DFT results

When TaZr$_{2}$MoP$_{4}$ (Pmm2) is calculated with HSE06, the volume is 17 Å³ per atom.